Simulation summary

Within RPBE ΔSCF on r2SCAN+rVV10 geometries, a surface Cu atom (bonded to 9 Cu, and to Br of the adsorbate; level with the adsorbate-free surface's top heavy atom; one of 4 alike) beside intact adsorbed TiBr4 on pristine copper (111) substrate (coverage 1.14 per nm²) (remark: its lab check passed, but had no case like this) is found to have a Cu 2p3/2 BE (vs. EF, one-point calibration to experiment) of 932.63 eV and a Cu 2p3/2 BE shift from the substrate signal of -0.18 eV.